Computed values

CoPt₂Si₆ (Immm) by MACE-MPA-0 (machine-learned potential) -> Voigt–Reuss–Hill shear modulus 29.72 GPa, E_VRH 83.62 GPa, Poisson's ratio (Voigt–Reuss–Hill average) 0.407, polycrystalline longitudinal elastic wave velocity vl 5.031 km s⁻¹, isotropic aggregate VS 1.994 km s⁻¹, θD from the mean sound velocity 271.2 K
Cd₂SnGeO₆ (R3) by DFT (PBE) -> Voigt–Reuss–Hill shear modulus 74.56 GPa, E_VRH 191.7 GPa, second-order elastic constant C11 296.6 GPa, second-order elastic constant C12 128.7 GPa, second-order elastic constant C13 90.26 GPa
rock-salt YN (Fm-3m) by DFT-LDA -> Voigt–Reuss–Hill shear modulus 135.7 GPa, E_VRH 325.4 GPa, second-order elastic constant C11 369.1 GPa, second-order elastic constant C12 85.31 GPa, second-order elastic constant C44 131.8 GPa, Poisson's ratio (Voigt–Reuss–Hill average) 0.199
FeCoNi (Imm2) by SevenNet-l3i5 (machine-learned potential) -> Voigt–Reuss–Hill shear modulus 67.16 GPa, E_VRH 182.8 GPa, Poisson's ratio (Voigt–Reuss–Hill average) 0.361, polycrystalline longitudinal elastic wave velocity vl 5.931 km s⁻¹, isotropic aggregate VS 2.766 km s⁻¹, θD from the mean sound velocity 417.7 K; vs expt.: FeCoNi (Fm-3m): shear modulus = 60 GPa (polycrystal), Poisson's ratio = 0.35 (polycrystal); FeCoNi (fcc, Fm-3m): Young's modulus = 162.3 GPa (tensile test)
Ge₄C (C2/m) by PET-OMat-S (machine-learned potential) -> Voigt–Reuss–Hill shear modulus 54.75 GPa, E_VRH 134.1 GPa
Sb2S3 (R-3m) by PET-OMAD-S+D3(BJ) (machine-learned potential) -> Voigt–Reuss–Hill shear modulus 22.62 GPa, E_VRH 58.56 GPa, second-order elastic constant C11 85.48 GPa, second-order elastic constant C12 30.72 GPa, second-order elastic constant C13 34.75 GPa, second-order elastic constant C33 60.42 GPa
SnGe2TiO8 (Cmm2) by rigid-ion Morse (force field) -> Voigt–Reuss–Hill shear modulus 142.9 GPa, E_VRH 359.9 GPa
Mn₃Zn₂In (P4/mmm) by PET-OMat-S (machine-learned potential) -> Voigt–Reuss–Hill shear modulus 42.09 GPa, E_VRH 108.0 GPa, second-order elastic constant C11 136.4 GPa, second-order elastic constant C12 42.48 GPa, second-order elastic constant C13 74.86 GPa, second-order elastic constant C33 90.79 GPa
NbAs (I41md) by optB88-vdW -> Voigt–Reuss–Hill shear modulus 84.35 GPa, E_VRH 216.6 GPa, second-order elastic constant C11 269.9 GPa, second-order elastic constant C12 136.1 GPa, second-order elastic constant C13 116.5 GPa, second-order elastic constant C33 231.7 GPa
Sn7Ge (P-43m) by PET-OMat-S (machine-learned potential) -> Voigt–Reuss–Hill shear modulus 20.75 GPa, E_VRH 52.10 GPa, second-order elastic constant C11 53.89 GPa, second-order elastic constant C12 26.37 GPa, second-order elastic constant C44 27.32 GPa, Poisson's ratio (Voigt–Reuss–Hill average) 0.256
FeCo₂MnNi₄ (P4̄m2) by MACE-MPA-0 (machine-learned potential) -> Voigt–Reuss–Hill shear modulus 97.70 GPa, E_VRH 249.3 GPa, second-order elastic constant C11 273.7 GPa, second-order elastic constant C12 129.3 GPa, second-order elastic constant C13 150.3 GPa, second-order elastic constant C33 260.1 GPa
RbCdBr₃ (rubidium cadmium tribromide) (Pm3̄m) by DFT (PBEsol) -> Voigt–Reuss–Hill shear modulus 12.61 GPa, E_VRH 33.15 GPa, second-order elastic constant C11 54.94 GPa, second-order elastic constant C12 17.12 GPa, second-order elastic constant C44 9.56 GPa
zinc-blende SiGe by RPBE -> Voigt–Reuss–Hill shear modulus 55.89 GPa, E_VRH 132.6 GPa, second-order elastic constant C11 126.5 GPa, second-order elastic constant C44 67.64 GPa
InGa₅As₃Bi₃ (P3m1) by PET-OMat-S+D3(BJ) (machine-learned potential) -> Voigt–Reuss–Hill shear modulus 22.64 GPa, E_VRH 58.83 GPa, second-order elastic constant C11 80.64 GPa, second-order elastic constant C12 39.20 GPa, second-order elastic constant C13 25.83 GPa, second-order elastic constant C33 96.49 GPa
HfNb₃Si₄ (Pmm2) by PET-OMAD-S (machine-learned potential) -> Voigt–Reuss–Hill shear modulus 64.05 GPa, E_VRH 169.0 GPa
CdHgBr₄ (C2/m) by DFT-LDA -> Voigt–Reuss–Hill shear modulus 11.24 GPa, E_VRH 29.73 GPa, Poisson's ratio (Voigt–Reuss–Hill average) 0.322
4H-carborundum, started as P63mc by DFT (PBEsol) -> Voigt–Reuss–Hill shear modulus 186.0 GPa, E_VRH 436.1 GPa, second-order elastic constant C11 496.8 GPa, second-order elastic constant C12 113.6 GPa, second-order elastic constant C13 57.29 GPa; vs expt.: Young's modulus = 440 GPa (4-layer polytype, ceramic, mixed 4H/6H, powder with 0.22 wt% O, 3.19 g/cm3), C11 = 502 GPa (hexagonal (4H, 6H), single crystal, one value given for both 4H and 6H), C12 = 95 GPa (hexagonal (4H, 6H), single crystal, one value given for both 4H and 6H), C13 = 52 GPa (4H, 300 K); SiC (phase not stated): shear modulus = 170 GPa (ceramic, sintered plate, average of nine points, ultrasonic pulse-echo)
CsSnClI₂ (P4/mmm) by MACE-MPA-0 (machine-learned potential) -> Voigt–Reuss–Hill shear modulus 8.66 GPa, E_VRH 22.40 GPa, second-order elastic constant C11 39.20 GPa, second-order elastic constant C12 5.71 GPa, second-order elastic constant C13 7.99 GPa, second-order elastic constant C33 40.82 GPa
wurtzite AlSb (P63mc), on the lattice of GaSb by DFT (r2SCAN) -> Voigt–Reuss–Hill shear modulus 31.90 GPa, E_VRH 81.72 GPa, second-order elastic constant C11 109.4 GPa, second-order elastic constant C12 43.58 GPa, second-order elastic constant C13 31.41 GPa; vs expt.: unstrained AlSb (F-43m): Young's modulus = 83 GPa (polycrystal, 298 K); unstrained AlSb (zincblende, F-43m): shear modulus = 31.1 GPa (isotropic polycrystal average)
Ta₃Co₂NiSi₃ (P3m1) by PET-OMat-S (machine-learned potential) -> Voigt–Reuss–Hill shear modulus 63.31 GPa, E_VRH 169.5 GPa, second-order elastic constant C11 265.3 GPa, second-order elastic constant C12 109.3 GPa, second-order elastic constant C13 139.1 GPa, second-order elastic constant C33 270.7 GPa
In₂AlP₂As (I4̄m2) by MACE-MPA-0 (machine-learned potential) -> Voigt–Reuss–Hill shear modulus 30.49 GPa, E_VRH 80.11 GPa, second-order elastic constant C11 122.7 GPa, second-order elastic constant C12 33.19 GPa, second-order elastic constant C13 58.38 GPa, second-order elastic constant C33 100.1 GPa
W5Nb (Cmmm) by MACE-MPA-0 (machine-learned potential) -> Voigt–Reuss–Hill shear modulus 130.2 GPa, E_VRH 345.6 GPa
ZnCd₃Se₄ (P4̄3m) by PET-OMat-S (machine-learned potential) -> Voigt–Reuss–Hill shear modulus 17.86 GPa, E_VRH 47.45 GPa, second-order elastic constant C11 60.55 GPa, second-order elastic constant C12 38.88 GPa, second-order elastic constant C44 24.97 GPa, Poisson's ratio (Voigt–Reuss–Hill average) 0.328
Ga2PAs (R3m), on the lattice of In2PAs by GFN1-xTB (tight binding) -> Voigt–Reuss–Hill shear modulus 25.26 GPa, E_VRH 58.07 GPa, second-order elastic constant C11 62.46 GPa, second-order elastic constant C12 11.80 GPa, second-order elastic constant C13 8.51 GPa, second-order elastic constant C33 65.96 GPa
InGaAl₂Se₆ (R3) by MACE-MPA-0+D3(BJ) (machine-learned potential) -> Voigt–Reuss–Hill shear modulus 22.33 GPa, E_VRH 60.70 GPa, second-order elastic constant C11 110.4 GPa, second-order elastic constant C12 64.07 GPa, second-order elastic constant C13 46.04 GPa, second-order elastic constant C33 114.6 GPa
MgCdZn₂S₄ (P3m1) by MACE-MPA-0 (machine-learned potential) -> Voigt–Reuss–Hill shear modulus 22.46 GPa, E_VRH 59.86 GPa, second-order elastic constant C11 90.35 GPa, second-order elastic constant C12 46.44 GPa, second-order elastic constant C13 38.35 GPa, second-order elastic constant C33 110.0 GPa
BaSrZrSnO6 (P4/nmm) by MACE-MPA-0 (machine-learned potential) -> Voigt–Reuss–Hill shear modulus 83.48 GPa, E_VRH 209.4 GPa, highest Γ-point phonon frequency of the simulation cell 783.3 cm⁻¹, energy relative to the ordered F4̄3m structure 23.60 meV per atom, Poisson's ratio (Voigt–Reuss–Hill average) 0.254, polycrystalline longitudinal elastic wave velocity vl 6.498 km s⁻¹
BaSrV₂O₆ (Fm3̄m) by PET-OMat-S (machine-learned potential) -> Voigt–Reuss–Hill shear modulus 74.68 GPa, E_VRH 193.6 GPa, second-order elastic constant C11 220.4 GPa, second-order elastic constant C12 127.4 GPa, second-order elastic constant C44 102.5 GPa, Poisson's ratio (Voigt–Reuss–Hill average) 0.296
In₂SeS (P6̄m2) by PET-MAD-S 1.6+D3(BJ) (machine-learned potential) -> Voigt–Reuss–Hill shear modulus 16.02 GPa, E_VRH 40.95 GPa, second-order elastic constant C11 73.90 GPa, second-order elastic constant C12 27.30 GPa, second-order elastic constant C13 13.45 GPa, second-order elastic constant C33 39.28 GPa
Mo₂Rh₂Cu (I4mm) by SevenNet-0 (machine-learned potential) -> Voigt–Reuss–Hill shear modulus 46.32 GPa, E_VRH 129.6 GPa, second-order elastic constant C11 348.6 GPa, second-order elastic constant C12 121.5 GPa, second-order elastic constant C13 181.8 GPa, second-order elastic constant C33 262.2 GPa
In₂GaAlO₆ (R3) by MACE-MPA-0 (machine-learned potential) -> Voigt–Reuss–Hill shear modulus 81.03 GPa, E_VRH 211.3 GPa, second-order elastic constant C11 309.4 GPa, second-order elastic constant C12 138.9 GPa, second-order elastic constant C13 107.4 GPa, second-order elastic constant C33 293.8 GPa
VFeO₃ (R3) by PET-OMat-S (machine-learned potential) -> Voigt–Reuss–Hill shear modulus 67.51 GPa, E_VRH 180.2 GPa, second-order elastic constant C11 284.2 GPa, second-order elastic constant C12 153.7 GPa, second-order elastic constant C13 127.9 GPa, second-order elastic constant C33 252.9 GPa